DFT results

MnCu4Te3Se [Cm, No. 8] by DFT (r2SCAN) (remark: doubtful: it includes the strain energy of another functional's geometry) -> formation energy per atom -0.2 eV/atom